Simulation summary

Calculations on orthorhombic AlGa$_{5}$Mg$_{2}$ [Pbam, no. 55] with r²SCAN yield a bandwidth of hyperbolic dispersion of 0.00 eV and an absorptive part ε$_{2}$ of the interband dielectric function averaged from 800 to 2500 nm of 85.